{"formula": "TaNbSi", "sg": "No. 156", "xc": "r2SCAN", "ΘD (elastic) [K]": 267.3}